Calculated properties

Within r2SCAN+rVV10 with HSE06 band edges, Pnnm RuSb2(101) on Fm-3m PbS(100) (remark: this method missed its lab check) is found to have an electron barrier from the substrate into the film of 0.52 eV. Arsenic on the gallium site in chalcopyrite-ordered AsGa2Sb was studied in HSE, where its (2+/+) charge transition level above the VBM equals 0.23 eV, its (2+/+) charge transition level below the CBM equals 0.83 eV, its (+/0) charge transition level above the VBM equals 0.58 eV and its (+/0) charge transition level below the CBM equals 0.49 eV. rhombohedral AgAu2Ba (R-3m, no. 166) was studied in r²SCAN, where its principal EFG component V_zz at the Au site equals 21.0 ×10²¹ V/m², its quadrupole asymmetry parameter for gold equals 0.00, its magnitude of e²qQ/h at the Au site equals 278 MHz and its position of the highest-frequency peak in the gold NQR spectrum equals 139 MHz. The 197Au Mössbauer spectrum of tetragonal AgAuCaSi2 (I-4m2, no. 119) was studied in r²SCAN, where its quadrupolar splitting for Au equals -0.54 mm/s, its principal EFG component V_zz at the Au site equals -5.11 ×10²¹ V/m² and its quadrupole asymmetry parameter for gold equals 0.00. Within r2SCAN with HSE06 band edges, a niobium atom occupying a hafnium lattice site in orthorhombic Ba3F10Hf (Cmcm, no. 63) (in the growth that favours it most) is found to have a midgap formation energy of -0.78 eV. Na migration by the interstitial mechanism in ZrO2 (P42/nmc) (tetragonal, charge +1) was studied in HSE (remark: With this defect the whole of the smaller supercell can distort from the tetragonal structure, and fall in r2SCAN by 0.2 eV), where its migration barrier for 3D percolation equals 2.54 eV. Within r²SCAN, hexagonal B2Ir3Mg (P6/mmm, no. 191) is found to have a principal EFG component V_zz at the Ir site of 12.6 ×10²¹ V/m² and a quadrupole asymmetry parameter for iridium of 0.39. Within r²SCAN, monoclinic Au2Ti3Zn4 (C2/m, no. 12) is found to have a principal EFG component V_zz at the Au site of 21.1 ×10²¹ V/m², a quadrupole asymmetry parameter for gold of 0.11, a magnitude of e²qQ/h at the Au site of 279 MHz and a position of the highest-frequency peak in the gold NQR spectrum of 140 MHz. Within r²SCAN, tetragonal AuCuH6Rb2 (I4/mmm, no. 139) is found to have a principal EFG component V_zz at the Au site of 86.1 ×10²¹ V/m², a quadrupole asymmetry parameter for gold of 0.00, a magnitude of e²qQ/h at the Au site of 1139 MHz and a position of the highest-frequency peak in the gold NQR spectrum of 570 MHz. Measurements on Li (Im-3m) find a shear modulus of 4.24 GPa (bcc, 298 K), a Young's modulus of 11.47 GPa, a Poisson's ratio of 0.359 (bcc), a C11 of 13.4 GPa (single crystal, 298 K) and a C12 of 11.44 GPa (bcc, single crystal, 298 K). Within optB86b-vdW, cubic lithium (Li) (Im-3m, no. 229) is found to have a G (polycrystalline average) of 4.45 GPa, an isotropic Young's modulus of 12.0 GPa, an isotropic Poisson's ratio of 0.351, a C11 of 14.5 GPa, a C12 of 12.9 GPa and a C13 of 12.9 GPa. Cs8Au3I4 (C2/m) was studied in r2SCAN+rVV10, where its ΔE_f equals -1.00 eV/atom. Within r2SCAN+rVV10, IrPdBi6 (R-3) is found to have a principal EFG component V_zz at the Ir site of -4.79 ×10²¹ V/m², a quadrupole asymmetry parameter for iridium of 0.00, a magnitude of e²qQ/h at the Ir site of 94.6 MHz and a position of the highest-frequency peak in the iridium NQR spectrum of 47.3 MHz.